Simulation summary

| formula | symmetry | theory | calculated VBM–CBM gap [eV] |
|---|---|---|---|
| NaTi8O13 | P1, no. 1 | r²SCAN+U | 0.90 |